DFT results

## AuAg₂Pd₃ (space group #38)
GGA-PBE results
D(E) averaged from about 0.2 eV below to about 0.2 eV above EF: 0.475 states/eV per atom